Calculated properties

r2SCAN+rVV10 gives (cyclopentadienyl)tris(dimethylamido)hafnium adsorbed on a full inhibitor layer of HCOOH (bound by HCOOH → CHO2* + ½ H2; 7.4 per nm²) on bare W(110) slab (1.48 nm² supercell) (remark: not checked against measurements) an adsorption energy for molecular (undissociated) adsorption, negative if favourable of -0.93 eV. HSE06-D3(BJ)//r2SCAN+rVV10 gives thiophene adsorbed on amorphous Si₃N₄ with surface densities of 4.3 NH₂ and 4.3 NH per nm² (1.16 nm² supercell) (remark: not checked against measurements; one patch of a glass that a learned potential made; the slab has a lower form) an adsorption energy for molecular (undissociated) adsorption, negative if favourable of -0.67 eV. r2SCAN+rVV10 gives bis(ethylbenzene)molybdenum adsorbed on a full inhibitor layer of (dimethylamino)trimethylsilane (bound by SiMe3(NMe2) + H* → SiC3H9* + C2H7N; 2.7 per nm²) on amorphous Al₂O₃ with 7.2 OH per 100 Å² of surface (1.11 nm² supercell) (remark: not checked against measurements; crowded by its periodic images; one patch of a glass that a learned potential made; the slab has a lower form) an adsorption energy for molecular (undissociated) adsorption, negative if favourable of -0.84 eV. ωB97M-V//r2SCAN+rVV10 predicts that HfCl4 adsorbed on a full inhibitor layer of (3-aminopropyl)triethoxysilane (bound by APTES + H* → SiC7H18NO2* + C2H6O; 1.4 per nm²) on amorphous SiO₂ with 4.1 OH per 100 Å² of surface (1.45 nm² supercell) (remark: not checked against measurements; one patch of a glass that a learned potential made; the slab has a lower form) has an adsorption energy for molecular (undissociated) adsorption, negative if favourable of -1.01 eV. r2SCAN+rVV10 gives tetrakis(dimethylamido)hafnium adsorbed on a full inhibitor layer of butylphosphonic acid (bound by BuPO3H2 → PC4H10O3* + ½ H2; 5.9 per nm²) on bare Mo(110) slab (1.54 nm² supercell) (remark: not checked against measurements) an adsorption energy for molecular (undissociated) adsorption, negative if favourable of -0.55 eV. optB88-vdW//r2SCAN+rVV10 gives MoO2Cl2 adsorbed on a full inhibitor layer of butanethiol (bound by BuSH + OH* → C4H9S* + H2O; 3.3 per nm²) on amorphous HfO₂ with 6.7 OH per 100 Å² of surface (1.19 nm² supercell) (remark: not checked against measurements; includes a rearrangement of the surface; one patch of a glass that a learned potential made) an adsorption energy for molecular (undissociated) adsorption, negative if favourable of -1.24 eV. optB88-vdW//r2SCAN+rVV10 predicts that bis(ethylcyclopentadienyl)ruthenium adsorbed on a full inhibitor layer of ethanol (bound by EtOH → C2H5O* + ½ H2; 5.7 per nm²), less one molecule per cell, on bare Ru(0001) slab (1.57 nm² supercell) (remark: not checked against measurements) has an adsorption energy for molecular (undissociated) adsorption, negative if favourable of -0.88 eV. rev-vdW-DF2//r2SCAN+rVV10 gives MoOCl4 adsorbed on OH-covered Cu₂O(100) (5.6 bridging OH per nm²), a model for native Cu oxide (1.43 nm² supercell) (remark: not checked against measurements; an electron probably moves on adsorption) an adsorption energy for molecular (undissociated) adsorption, negative if favourable of -2.07 eV. optB88-vdW//r2SCAN+rVV10 predicts that Mo(C6H6)2 adsorbed on clean TiN (100) facet (1.16 nm² supercell) (remark: not checked against measurements; a structure isn't fully relaxed) has an adsorption energy for molecular (undissociated) adsorption, negative if favourable of -0.88 eV. optB88-vdW//r2SCAN+rVV10 gives H2 adsorbed on a full inhibitor layer of butylphosphonic acid (bound by BuPO3H2 → PC4H10O3* + ½ H2; 5.4 per nm²) on bare Cu(111) slab (1.48 nm² supercell) (remark: r2SCAN+rVV10 missed its lab check on layers' densities and losses; includes a rearrangement of the surface) an adsorption energy for molecular (undissociated) adsorption, negative if favourable of -0.05 eV. RPBE//r2SCAN+rVV10 gives butylphosphonic acid adsorbed on bare Pt(111) (1.07 nm² cell) (remark: not checked against measurements; its electronic state is in doubt) an adsorption energy for molecular (undissociated) adsorption, negative if favourable of 0.30 eV. optB88-vdW//r2SCAN+rVV10 predicts that HfCl4 adsorbed on a full inhibitor layer of bis(dimethylamino)dimethylsilane (bound by SiMe2(NMe2)2 + H* → SiC4H12N* + C2H7N; 2.0 per nm²), less one molecule per cell, on amorphous TiO₂ with 4.1 OH per 100 Å² of surface (1.46 nm² supercell) (remark: not checked against measurements; includes a rearrangement of the surface; one patch of a glass that a learned potential made) has an adsorption energy for molecular (undissociated) adsorption, negative if favourable of -1.81 eV.